Calculated properties

According to r2SCAN+rVV10, the (120) surface of Cs2Rb2O [Pbam] has an E_surf of 0.15 J m-2. According to DFT (r2SCAN), orthorhombic LiCo3Ga4(0 1 0) surface [Pmmm] has an E_surf of 1.13 J m-2. According to DFT (r2SCAN), tetragonal Pr3Mo2N6(1 0 1) surface [I4/mmm] has an E_surf of 1.20 J m-2. According to r2SCAN+rVV10, tetragonal GaBi2Te(2 1 0) surface [P4/mmm] (remark: perhaps lowered by a distortion) has an E_surf of 0.31 J m-2. According to DFT (r2SCAN), rhombohedral PbBi6O12(21-31) surface [R-3] has an E_surf of 0.24 J m-2. At the DFT (r2SCAN) level, the (061) surface of Sc2InO [Cmcm] shows an E_surf of 1.23 J m-2. At the DFT (r2SCAN) level, monoclinic Tl2Mn3Te6(1 0 -1) surface [C2/m] shows an E_surf of 0.22 J m-2. At the DFT (r2SCAN) level, tetragonal La2Sc2O(0 0 1) surface [P4/mmm] shows an E_surf of 1.15 J m-2. According to DFT (r2SCAN), monoclinic Ag2B2TeS3(2 0 -1) surface [C2] (remark: perhaps lowered by a distortion) has an E_surf of 0.31 J m-2. At the DFT (r2SCAN) level, cubic Cd4OS3(2 1 0) surface [P-43m] (remark: perhaps lowered by a distortion) shows an E_surf of 0.58 J m-2. According to DFT (r2SCAN), tetragonal AgHg2AlSe4(1 1 0) surface [I-4] has an E_surf of 0.39 J m-2. According to r2SCAN+rVV10, monoclinic CuCdGaS3(2 2 -1) surface [Cc] has an E_surf of 0.72 J m-2. At the r2SCAN+rVV10 level, monoclinic In2Ga(3 1 0) surface [C2/m] (remark: perhaps lowered by a distortion) shows an E_surf of 0.49 J m-2. According to DFT (r2SCAN), the (111) surface of CaYAlSiO6 [Pc] has an E_surf of 1.36 J m-2. At the DFT (r2SCAN) level, orthorhombic MnPdO4(3 1 0) surface [Cmmm] shows an E_surf of 1.46 J m-2. According to r2SCAN+U, α-quartz beryllium fluoride(11-21) surface has an E_surf of 0.89 J m-2. According to r2SCAN+rVV10, triclinic HgIn6Te4(1 0 -2) surface [P-1] has an E_surf of 0.43 J m-2. At the DFT (r2SCAN) level, the (1 1 1) facet of cubic sodium thallide (NaTl) [Fd-3m] shows an E_surf of 0.31 J m-2. At the DFT (r2SCAN) level, orthorhombic Gd7Ni2Te2(0 1 0) surface [Imm2] shows an E_surf of 0.79 J m-2. According to DFT (r2SCAN), the (201) surface of SrNb2O6 [Pnma] has an E_surf of 0.81 J m-2. At the r2SCAN+rVV10 level, the (1 1 0) facet of cubic bismuth orthosilicate (Bi4Si3O12) [I-43d] shows an E_surf of 1.02 J m-2. At the DFT (r2SCAN) level, tetragonal Pd5CuIn2(0 0 1) surface [P4/mmm] shows an E_surf of 1.48 J m-2. According to r2SCAN+rVV10, the (4 1 1) facet of orthorhombic dicalcium aluminate (Ca2Al2O5) [Ima2] (remark: may be polar) has an E_surf of 1.86 J m-2. At the r2SCAN+rVV10 level, trigonal K3BrCl2(10-12) surface [P-3m1] shows an E_surf of 0.20 J m-2. At the DFT (r2SCAN) level, double perovskite Sr2MgUO6(1 1 0) surface shows an E_surf of 1.14 J m-2. According to DFT (r2SCAN), monoclinic LiZn3Ga(1 0 -2) surface [P21/m] (remark: perhaps lowered by a distortion) has an E_surf of 0.67 J m-2. According to DFT (r2SCAN), monoclinic Li2In5(3 1 -1) surface [C2/m] has an E_surf of 0.45 J m-2. According to DFT (r2SCAN), the (110) surface of antiperovskite Er3TlC [Pm-3m] has an E_surf of 1.47 J m-2. At the DFT (r2SCAN) level, tetragonal BaLaFeO4(0 0 1) surface [I4mm] (remark: may be polar) shows an E_surf of 0.95 J m-2. At the DFT (r2SCAN) level, orthorhombic Al4SiC4(1 0 1) surface [Pnma] shows an E_surf of 2.09 J m-2. According to DFT (r2SCAN), tetragonal FePd7(0 0 1) surface [I4/mmm] has an E_surf of 1.70 J m-2. At the DFT (r2SCAN) level, tetragonal Cu2BeGeS4(1 1 0) surface [I-42m] (remark: may be polar) shows an E_surf of 0.58 J m-2.